Computed values

| compound | case | method | remark | calculated doping-induced band gap change between the host-like band edges [eV] |
|---|---|---|---|---|
| HfS2 (P-3m1) with N on 2.08% of the S sites (6.2×10²⁰ cm⁻³) | bulk layered crystal, periodic array of neutral dopants, at the undoped r2SCAN+rVV10 lattice, no spin-orbit coupling | HSE06 on r2SCAN+rVV10 geometries | this method missed its lab check | 0.086 |
| β-Ga2O3 (C2/m) with Nb on 1.67% of the Ga sites (6.3×10²⁰ cm⁻³) | periodic array of neutral dopants, site beside 6 O, at the undoped r2SCAN lattice, site symmetry m, no spin-orbit coupling | TASK on r2SCAN geometries | the same calculation in HSE06 missed its lab check; dopant states pin the Fermi level, so the carrier count is an estimate | 0.054 |
| carbon-doped AlAs (F-43m) with a dopant concentration of 6.8×10²⁰ atoms/cm³ (3.12% of the arsenic replaced) | periodic array of neutral dopants, at the undoped r2SCAN lattice, no spin-orbit coupling | LAK on r2SCAN geometries | the same calculation in HSE06 missed its lab check | -0.031 |
| boron-doped InP (F-43m) with a dopant concentration of 6.1×10²⁰ atoms/cm³ (3.12% of the indium replaced) | periodic array of neutral dopants, at the undoped r2SCAN+rVV10 lattice, no spin-orbit coupling | LAK on r2SCAN geometries | the same calculation in HSE06 missed its lab check | -0.206 |